| crystal | space group | method | remark | result | lab value |
|---|---|---|---|---|---|
| Ga<sub>2</sub>AsN | #115 | PBEsol | - | D<sub>calc</sub> 5.779 g cm⁻³; mean NN distance 2.133 angstrom; mean bond length at the As site for 4-fold coordination 2.368 angstrom; mean bond length at the N site for 4-fold coordination 2.055 angstrom | - |
| Pd<sub>6</sub>NiPtGe<sub>4</sub>Si<sub>4</sub> | #8 | PBEsol | - | D<sub>calc</sub> 9.005 g cm⁻³; mean NN distance 2.424 angstrom; unit-cell parameter a 11.18 angstrom; length of lattice vector b 7.020 angstrom; lattice constant c 8.256 angstrom; conventional unit-cell parameter β 132.5 degrees | - |
| MgCdZn<sub>2</sub>SeTe<sub>3</sub> | #6 | PBE | - | D<sub>calc</sub> 4.938 g cm⁻³; mean NN distance 2.642 angstrom; unit-cell parameter a 6.288 angstrom; length of lattice vector b 4.407 angstrom; lattice constant c 8.851 angstrom; conventional unit-cell parameter β 90.08 degrees | - |
| sodium lithium iodide (Na<sub>3</sub>LiI<sub>4</sub>) | #221 | r2SCAN | - | D<sub>calc</sub> 3.767 g cm⁻³; mean NN distance 3.180 angstrom; unit-cell parameter a 6.360 angstrom; mean bond length at the Na site for 6-fold coordination 3.180 angstrom; mean bond length at the Li site for 6-fold coordination 3.180 angstrom | - |
| aluminum indium nitride (Al<sub>3</sub>InN<sub>4</sub>) | #12 | PBEsol | - | D<sub>calc</sub> 5.591 g cm⁻³; mean NN distance 2.078 angstrom; mean bond length at the Al site for 6-fold coordination 2.060 angstrom | - |
| WMo<sub>3</sub>Te<sub>6</sub>S<sub>2</sub> | #6 | rev-vdW-DF2 | - | D<sub>calc</sub> 7.572 g cm⁻³; mean NN distance 2.572 angstrom; unit-cell parameter a 5.942 angstrom; length of lattice vector b 3.442 angstrom; lattice constant c 13.96 angstrom; conventional unit-cell parameter β 90.01 degrees | - |
| BiSb<sub>3</sub>PO<sub>4</sub>Cl | #8 | PBE | - | D<sub>calc</sub> 6.362 g cm⁻³; mean NN distance 2.318 angstrom; unit-cell parameter a 12.52 angstrom; length of lattice vector b 3.792 angstrom; lattice constant c 7.955 angstrom; conventional unit-cell parameter β 103.1 degrees | - |
| manganese cadmium vanadium oxide (MnCdV<sub>2</sub>O<sub>7</sub>) | #5 | LDA | not the ground state | D<sub>calc</sub> 4.695 g cm⁻³; mean NN distance 1.781 angstrom; unit-cell parameter a 6.490 angstrom; length of lattice vector b 8.603 angstrom; lattice constant c 4.929 angstrom; conventional unit-cell parameter β 101.5 degrees | - |
| BaMoAs<sub>2</sub>O<sub>8</sub> | #12 | PBEsol | - | D<sub>calc</sub> 4.699 g cm⁻³; mean NN distance 1.818 angstrom; unit-cell parameter a 8.365 angstrom; length of lattice vector b 5.563 angstrom; lattice constant c 7.783 angstrom; conventional unit-cell parameter β 94.09 degrees | - |
| intermetallic Co<sub>2</sub>CuAu<sub>3</sub>In<sub>6</sub> | #10 | PBE | - | D<sub>calc</sub> 9.700 g cm⁻³; mean NN distance 2.763 angstrom; unit-cell parameter a 5.518 angstrom; length of lattice vector b 9.287 angstrom; lattice constant c 5.606 angstrom; conventional unit-cell parameter β 119.5 degrees | - |
| magnesium cadmium oxide (MgCd<sub>2</sub>O<sub>3</sub>) | #8 | PBE | - | D<sub>calc</sub> 5.381 g cm⁻³; mean NN distance 2.088 angstrom; unit-cell parameter a 12.92 angstrom; length of lattice vector b 3.511 angstrom; lattice constant c 8.331 angstrom; conventional unit-cell parameter β 103.9 degrees | - |
| Fe<sub>2</sub>GeO<sub>4</sub> (iron orthogermanate) | #227 | PBEsol | - | D<sub>calc</sub> 5.682 g cm⁻³; mean NN distance 1.875 angstrom; unit-cell parameter a 8.342 angstrom; mean bond length at the Ge site for 4-fold coordination 1.786 angstrom | density 5.51 g/cm³ (spinel, X-ray density, natural brunogeierite), a = 8.409 Å (brunogeierite) |
| BaSrCd2 | Fm-3m | PBE | - | D<sub>calc</sub> 5.143 g cm⁻³; mean NN distance 3.613 angstrom; unit-cell parameter a 8.344 angstrom; mean bond length at the Sr site for 8-fold coordination 3.613 angstrom; mean bond length at the Ba site for 8-fold coordination 3.613 angstrom | - |
| Na<sub>2</sub>WO<sub>4</sub> (sodium tungstate) | #227 | PBE | - | D<sub>calc</sub> 4.952 g cm⁻³; mean NN distance 1.978 angstrom; unit-cell parameter a 9.237 angstrom; mean bond length at the W site for 4-fold coordination 1.796 angstrom | a = 9.13 Å (spinel, 298 K) |
| Ta<sub>2</sub>Nb<sub>2</sub>AsP<sub>3</sub> | #8 | r2SCAN | - | D<sub>calc</sub> 9.147 g cm⁻³; mean NN distance 2.542 angstrom; unit-cell parameter a 11.99 angstrom; length of lattice vector b 3.347 angstrom; lattice constant c 6.749 angstrom; conventional unit-cell parameter β 106.4 degrees | - |
| HfTi<sub>2</sub>GeO<sub>8</sub> | #6 | PBEsol | - | D<sub>calc</sub> 3.875 g cm⁻³; mean NN distance 1.842 angstrom; unit-cell parameter a 5.952 angstrom; length of lattice vector b 3.772 angstrom; lattice constant c 9.066 angstrom; conventional unit-cell parameter β 91.49 degrees | - |
| In<sub>2</sub>Ga<sub>4</sub>P<sub>3</sub>As<sub>3</sub> | #8 | PBE | - | D<sub>calc</sub> 4.768 g cm⁻³; mean NN distance 2.451 angstrom; unit-cell parameter a 7.048 angstrom; length of lattice vector b 12.20 angstrom; lattice constant c 6.691 angstrom; conventional unit-cell parameter β 90.00 degrees | - |
| SnGeTeSe | #8 | r2SCAN | - | D<sub>calc</sub> 5.824 g cm⁻³; mean NN distance 2.753 angstrom; unit-cell parameter a 14.21 angstrom; length of lattice vector b 4.204 angstrom; lattice constant c 7.791 angstrom; conventional unit-cell parameter β 102.7 degrees | - |
| Si<sub>7</sub>C | #215 | PBEsol | - | D<sub>calc</sub> 2.519 g cm⁻³; mean NN distance 2.122 angstrom; unit-cell parameter a 5.162 angstrom; mean bond length at the C site for 4-fold coordination 2.001 angstrom; mean bond length at the Si site for 4-fold coordination 2.278 angstrom | - |
| Bi2ScSbS3Te3 | Cm | PBE+D3(BJ) | - | D<sub>calc</sub> 6.325 g cm⁻³; mean NN distance 2.756 angstrom; unit-cell parameter a 19.80 angstrom; length of lattice vector b 4.045 angstrom; lattice constant c 7.058 angstrom; conventional unit-cell parameter β 98.91 degrees | - |
| Hf<sub>4</sub>CN<sub>3</sub> | #221 | PBE | - | D<sub>calc</sub> 13.31 g cm⁻³; mean NN distance 2.288 angstrom; unit-cell parameter a 4.576 angstrom; mean bond length at the N site for 6-fold coordination 2.288 angstrom; mean bond length at the C site for 6-fold coordination 2.288 angstrom | - |
| Ge<sub>3</sub>N<sub>4</sub> (germanium nitride) | #220 | PBEsol | - | D<sub>calc</sub> 5.766 g cm⁻³; mean NN distance 1.848 angstrom; unit-cell parameter a 6.808 angstrom; mean bond length at the Ge site for 4-fold coordination 1.848 angstrom | Ge3N4 (phase not stated): density 5.25 g/cm³ (300 K) |
| strontium hafnium antimonide (SrHfSb<sub>6</sub>) | #123 | PBEsol | - | D<sub>calc</sub> 7.921 g cm⁻³; mean NN distance 3.184 angstrom; unit-cell parameter a 5.075 angstrom; lattice constant c 8.114 angstrom; mean bond length at the Sb site for 8-fold coordination 3.253 angstrom | - |
| CsKNa8Ba2 | P3m1 | PBEsol | - | D<sub>calc</sub> 1.889 g cm⁻³; mean NN distance 3.828 angstrom; unit-cell parameter a 7.308 angstrom; lattice constant c 11.98 angstrom; mean bond length at the K site for 16-fold coordination 4.323 angstrom; mean bond length at the Cs site for 16-fold coordination 4.365 angstrom | - |
| Ba<sub>2</sub>Sr<sub>2</sub>Hf<sub>3</sub>ZrO<sub>12</sub> | #99 | PBEsol | - | D<sub>calc</sub> 7.426 g cm⁻³; mean NN distance 2.230 angstrom; unit-cell parameter a 5.854 angstrom; lattice constant c 8.278 angstrom; mean bond length at the Hf site for 6-fold coordination 2.067 angstrom; mean bond length at the Zr site for 6-fold coordination 2.076 angstrom | - |
| hafnium iridium cobalt arsenide (HfIr<sub>3</sub>Co<sub>3</sub>As<sub>4</sub>) | #38 | PBE | - | D<sub>calc</sub> 12.78 g cm⁻³; mean NN distance 2.410 angstrom; unit-cell parameter a 3.697 angstrom; length of lattice vector b 7.102 angstrom; lattice constant c 12.19 angstrom; mean bond length at the Co site for 2-fold coordination 2.356 angstrom | - |
| SnSiO<sub>4</sub> | #4 | PBE | - | D<sub>calc</sub> 3.529 g cm⁻³; mean NN distance 1.744 angstrom; unit-cell parameter a 5.288 angstrom; lattice constant c 7.744 angstrom; conventional unit-cell parameter β 90.07 degrees; mean bond length at the Sn site for 4-fold coordination 1.978 angstrom | - |
| indium bismuth gallium oxide (InBi<sub>2</sub>GaO<sub>6</sub>) | #146 | PBE | - | D<sub>calc</sub> 8.377 g cm⁻³; mean NN distance 2.109 angstrom; unit-cell parameter a 5.762 angstrom; lattice constant c 14.45 angstrom; mean bond length at the In site for 6-fold coordination 2.212 angstrom; mean bond length at the Bi site for 6-fold coordination 2.415 angstrom | - |
| titanium vanadium niobium oxide (TiV<sub>2</sub>NbO<sub>8</sub>) | #47 | PBEsol | - | D<sub>calc</sub> 4.937 g cm⁻³; mean NN distance 1.950 angstrom; unit-cell parameter a 2.924 angstrom; length of lattice vector b 6.503 angstrom; lattice constant c 6.555 angstrom; mean bond length at the V site for 6-fold coordination 1.960 angstrom | - |
| tantalum boride (Ta<sub>3</sub>B<sub>2</sub>) | #127 | PBE | - | D<sub>calc</sub> 14.74 g cm⁻³; mean NN distance 2.248 angstrom; unit-cell parameter a 6.208 angstrom; lattice constant c 3.301 angstrom; mean bond length at the Ta site for 6-fold coordination 2.523 angstrom | density 15.01 g/cm³ (D5a, tetragonal), a = 6.184 Å (U3Si2 type) |
| Na<sub>4</sub>Fe<sub>2</sub>ZnCdAs<sub>4</sub> | #121 | PBEsol | not the ground state | D<sub>calc</sub> 4.784 g cm⁻³; mean NN distance 2.678 angstrom; unit-cell parameter a 5.743 angstrom; lattice constant c 14.34 angstrom; mean bond length at the Zn site for 8-fold coordination 2.673 angstrom; mean bond length at the Cd site for 8-fold coordination 2.757 angstrom | - |
| YRe<sub>2</sub>SiB | #63 | PBEsol | - | D<sub>calc</sub> 10.50 g cm⁻³; mean NN distance 2.259 angstrom; unit-cell parameter a 4.006 angstrom; length of lattice vector b 10.73 angstrom; lattice constant c 7.363 angstrom; mean bond length at the B site for 2-fold coordination 2.032 angstrom | - |